compound & space group & system & theory & volume [Å³/atom] \\
\hline
iron monosilicide & C2/m & - & PBE & 12 \\
intermetallic Cu$_5$Co$_3$ & P$\bar{6}$m2 & - & PBE & 13 \\
Mg$_5$S$_2$Se$_2$Te & R3m & - & PBE & 27 \\
ordered In$_{0.5}$Ga$_{0.5}$S & R3m & - & vdW-DF-cx & 24 \\
ordered Sc$_{0.5}$Al$_{0.5}$N & P3m1 & at 8 GPa & PBE & 12 \\
tin zirconium titanium oxide (Sn$_2$ZrTiO$_6$) & Fm$\bar{3}$m & - & PBE+U & 13 \\
ordered Hf$_{0.25}$Ti$_{0.75}$N & P4/mmm & +3% biaxial strain in the (100) plane & PBE & 11 \\
Al$_2$NP & R3m & - & LDA & 15 \\